formula; symmetry; case; functional; remark; ω_max(Γ) [1/cm]
BeZn4Se5 (beryllium zinc selenide); I-4; -; PET-OMat-S+D3(BJ) (machine-learned potential); without LO-TO splitting; 481
Bi4SeTe5; R-3m; -; LDA; without LO-TO splitting; 150
LaTaAsO; P4/nmm; -; MACE-MPA-0 (machine-learned potential); without LO-TO splitting; 453
InSbSSe2; P3m1; [11-20]–[1-100] shear strain: +3%; HSE06+D3(BJ); without LO-TO splitting; 247
Ru-Cu-Al compound RuCuAl2; Fm-3m; -; PBEsol; without LO-TO splitting; 326
Pt-In-Al compound Pt5InAl4; P4/mmm; -; PBEsol; without LO-TO splitting; 357
W-Mn-Fe-Al compound WMnFeAl; F-43m; ε_biax = +2% in the (001) plane; r²SCAN; without LO-TO splitting; 362
Cs2SnCl2I2; I4/mmm; -; r²SCAN; without LO-TO splitting; 113
PbSiGe6; I-4; ε_biax = +1% in the (001) plane; PET-OMAD-S (machine-learned potential); without LO-TO splitting; 343
InGeSbS; P3m1; fixed InGeAsS cell; PET-OMAD-S+D3(BJ) (machine-learned potential); without LO-TO splitting; 291
Rb2PdHg2Cl8; C2/m; +1.5% shear strain between [010] and [001]; r²SCAN; without LO-TO splitting; 342
RbCuCl2 (rubidium copper chloride); P4/nmm; -; PET-OMat-S (machine-learned potential); without LO-TO splitting; 240
KSr2O6I; R-3; ε_biax = -1.5% in the (11-20) plane; PBEsol; without LO-TO splitting; 701
TiSiO4; Cmmm; -; N12; without LO-TO splitting; 864
spinel Ni2GeO4; -; ε_biax = -1% in the (001) plane; PBEsol0; without LO-TO splitting; 800
Zr2GeN; P63/mmc; -; PBEsol; without LO-TO splitting; 537